{"formula": "Y3Ru2Zn", "sg": "P4/mmm", "xc": "PET-OMat-S (machine-learned potential)", "K_0 [GPa]": 82}
{"formula": "CsBeF3", "sg": "P212121", "xc": "PBEsol", "K_0 [GPa]": 16}
{"formula": "MoW2O8", "sg": "Amm2", "xc": "PBEsol", "K_0 [GPa]": 269}
{"formula": "SrLa2Ag6", "sg": "P6/mmm", "xc": "PET-OMAD-S (machine-learned potential)", "remark": "doubtful: it relaxed to a cell whose proportions differ from the given one's by over 8%", "K_0 [GPa]": 51}
{"formula": "MgLaSn", "sg": "Fmmm", "xc": "PBEsol", "remark": "doubtful: it relaxed to a cell whose proportions differ from the given one's by over 8%", "K_0 [GPa]": 54}
{"formula": "TaOsSb", "sg": "F-43m", "xc": "PBEsol", "K_0 [GPa]": 206}
{"formula": "SrPdTe", "sg": "P-6m2", "xc": "PBEsol", "K_0 [GPa]": 60}
{"formula": "MoO3", "sg": "P4/nmm", "xc": "r2SCAN", "remark": "doubtful: two programs disagree under PBEsol", "K_0 [GPa]": 114}
{"formula": "BaSrCaLaTe4", "sg": "P2/m", "xc": "r2SCAN", "K_0 [GPa]": 40}
{"formula": "CsKNH5", "sg": "Cm", "xc": "PBEsol", "K_0 [GPa]": 11}
{"formula": "CuPd5Au6In4", "sg": "Fmmm", "xc": "PET-OMAD-S (machine-learned potential)", "K_0 [GPa]": 148}
{"formula": "Ru2Co2CuAl5", "sg": "P4/mmm", "xc": "PBEsol", "K_0 [GPa]": 185}
{"formula": "AuCu2Zn", "sg": "Pmmm", "xc": "PET-OMat-S (machine-learned potential)", "K_0 [GPa]": 126}
{"formula": "In6TeS2Se3", "sg": "P3m1", "xc": "PET-OMat-S+D3(BJ) (machine-learned potential)", "K_0 [GPa]": 28}
{"formula": "Sn5Ge7", "sg": "Cm", "xc": "GFN1-xTB (tight binding)", "K_0 [GPa]": 67}
{"formula": "Ta4W2Mo3", "sg": "P-3m1", "xc": "PET-OMat-S (machine-learned potential)", "K_0 [GPa]": 234}
{"formula": "Ba3STeSe", "sg": "P2/m", "xc": "SevenNet-0 (machine-learned potential)", "K_0 [GPa]": 37}
{"formula": "ZrGeO4", "sg": "I41/amd", "xc": "SevenNet-l3i5+D3(BJ) (machine-learned potential)", "K_0 [GPa]": 200, "experimental value": "ZrGeO4 (I41/a): bulk modulus 238 GPa"}
{"formula": "SrCu2Sn", "sg": "P6_3/mmc", "xc": "r2SCAN", "K_0 [GPa]": 56}
{"formula": "PtCu5", "sg": "P2/m", "xc": "MEAM (force field)", "K_0 [GPa]": 155}
{"formula": "TaNbCN", "sg": "P3m1", "xc": "MACE-MPA-0 (machine-learned potential)", "K_0 [GPa]": 288}
{"formula": "Co5Ni", "sg": "P-62m", "xc": "MEAM (force field)", "K_0 [GPa]": 201}
{"formula": "LaRuSbO6", "sg": "P312", "xc": "PBEsol", "K_0 [GPa]": 143}
{"formula": "Ti2PtAgAl2", "sg": "P-6m2", "xc": "PET-OMat-S (machine-learned potential)", "K_0 [GPa]": 129}
{"formula": "Sc3In2Se6", "sg": "C2/m", "xc": "PBEsol", "K_0 [GPa]": 44}
{"formula": "Hf2ZrTiN4", "sg": "P3m1", "xc": "PBEsol", "K_0 [GPa]": 274}
{"formula": "LaNiSnSi", "sg": "Cmcm", "xc": "MACE-MPA-0 (machine-learned potential)", "K_0 [GPa]": 80}
{"formula": "Sc3ZnS", "sg": "Cmcm", "xc": "PBEsol", "K_0 [GPa]": 83}
{"formula": "Cs2ZnSnTe2Se2", "sg": "C2", "xc": "r2SCAN", "K_0 [GPa]": 19}
{"formula": "CoPt4Ni", "sg": "P4/mmm", "xc": "PBEsol", "K_0 [GPa]": 264}
{"formula": "Ga2AlAs3", "sg": "C2", "xc": "PET-OMAD-S+D3(BJ) (machine-learned potential)", "K_0 [GPa]": 70}
{"formula": "SrPtAl2Si", "sg": "I4mm", "xc": "PET-OMAD-S (machine-learned potential)", "K_0 [GPa]": 85}